DFT results

| crystal | symmetry | system | functional | remark | result |
|---|---|---|---|---|---|
| cubic ZrFe4Ir | No. 216 | - | DFT (r2SCAN) | - | PDOS(E_F) of zirconium 4d orbitals per eV per atom of Zr 0.85; PDOS(E_F) of iron 3d orbitals per eV per atom of Fe 0.62; PDOS(E_F) of iridium 5d orbitals per eV per atom of Ir 0.72 |
| orthorhombic Y2Ru3Si5 | No. 72 | Ru-99 Mossbauer data | DFT (r2SCAN) | - | ⟨δ⟩ relative to Ru metal -0.27 mm/s |
| tetragonal NbV2Rh | No. 131 | - | DFT (r2SCAN) | - | niobium 4d occupation number per atom 4.3; barycentre of the filled part of the Nb 4d band referenced to the Fermi energy -2.56 eV; vanadium 3d occupation number per atom 3.9; barycentre of the filled part of the V 3d band referenced to the Fermi energy -1.70 eV; rhodium 4d occupation number per atom 8.1; barycentre of the filled part of the Rh 4d band referenced to the Fermi energy -3.57 eV |
| orthorhombic Ni12SiB5 | No. 71 | - | DFT (r2SCAN) | metallic, and in good metals electrons carry most of the heat | K/G 2.59; longitudinal wave speed c_L 6.86 km s⁻¹; transverse sound velocity 3.46 km s⁻¹; average sound velocity 3.88 km s⁻¹; Debye temp. 555 K; minimum lattice contribution to the thermal conductivity 1.8 W m-1 K-1 |
| tetragonal LaNb2Ru2 | No. 139 | - | DFT (r2SCAN) | - | PDOS(E_F) of lanthanum 5d orbitals per eV per atom of La 0.65; PDOS(E_F) of lanthanum 4f orbitals per eV per atom of La 0.069; PDOS(E_F) of niobium 4d orbitals per eV per atom of Nb 0.86; PDOS(E_F) of ruthenium 4d orbitals per eV per atom of Ru 0.45 |
| orthorhombic Y2Rh4PtB4 | No. 69 | - | DFT (r2SCAN) | - | modulus of rigidity 87.3 GPa; Young's modulus E 228 GPa; negative ratio of transverse to axial strain 0.31; mass per unit volume 9.14 g/cm³; modulus of hydrostatic compression 196 GPa; A^U 0.42 |
| cubic Y4PdZn | No. 216 | - | DFT (r2SCAN) | - | unscreened intraband plasma energy 1.49 eV; lowest plasmon energy 12.19 eV; Q_LSP (−ε′/ε″) at 633 nm 0.09; solar energy absorption of an opaque layer 43 %; visible light transmission (VLT) through a 10 nm film 23 %; ⟨ε_2^inter⟩ (800–2500 nm) 34 |
| monoclinic Na2Ca3I8 | No. 12 | - | hybrid DFT (HSE06) | - | calculated band-gap energy 4.9 eV |
| monoclinic Ti5P2 | No. 15 | - | DFT (r2SCAN) | - | hyperbolic bandwidth 0.00 eV; ⟨ε_2^inter⟩ (800–2500 nm) 41 |
| monoclinic RhSbBr6 | No. 5 | - | r2SCAN+rVV10 shifted to the HSE06 gap | - | calculated absorption onset energy minus bandgap 0.25 eV; direct absorption onset at α = 10 μm⁻¹ 3.06 eV; 589 nm absorption coefficient due to k-conserving transitions 1.5 per μm; theoretical maximum power conversion efficiency of a 0.5 μm thick solar cell from direct absorption 15.6 % |
| SrPd4As2 | P42/mnm | - | DFT (r2SCAN) | - | nearest-neighbour bond length d(Pd–As) 2.53 Å; nearest-neighbour bond length d(Sr–As) 3.15 Å |
| tetragonal Sc4Mg3In | No. 139 | - | DFT (r2SCAN) | - | perceptual lightness L* 79; CIE a* -1; CIELAB b* 2; metric chroma C*_ab 2 |
| tetragonal Ni4PdAl5 | No. 123 | - | DFT (r2SCAN) | - | mean atomic volume 12 Å3/atom |
| monoclinic La4IrAsS2 | No. 10 | - | r2SCAN+rVV10 | - | ⟨q_Bader⟩(La) 1.62 e; ⟨q_Bader⟩(Ir) -1.88 e; ⟨q_Bader⟩(As) -1.71 e; ⟨q_Bader⟩(S) -1.44 e |
| orthorhombic Zr4RuCu | No. 65 | - | DFT (r2SCAN) | metallic, and in good metals electrons carry most of the heat | K/G 2.37; longitudinal wave speed c_L 5.18 km s⁻¹; transverse sound velocity 2.69 km s⁻¹; average sound velocity 3.01 km s⁻¹; Debye temp. 335 K; minimum lattice contribution to the thermal conductivity 0.82 W m-1 K-1 |
| cubic Sc3Ni8Ga4 | No. 225 | - | DFT (r2SCAN) | - | scandium electric field gradient (V_zz) 0.05 ×10²¹ V/m²; η_Q(Sc) 0.00; absolute value of eQV_zz/h at the scandium nucleus 0.262 MHz; highest-frequency Sc NQR line 0.056 MHz |